The band of the scissor of CH2 bonded to C and O (one mode per cell) at the reacting site after the step O-H* + SiMe3(OEt) → O-SiMe2(OEt)* + CH4 on α-cristobalite SiO$_2$(101) with a single-silanol density of 4.9 nm⁻² (cell area 1.6 nm²) was studied in PBEsol (remark: not checked against measurements; the product may have lower forms; rough, from few k-points), where its in-plane IR intensity per cell (x + y) equals 1.7 km/mol.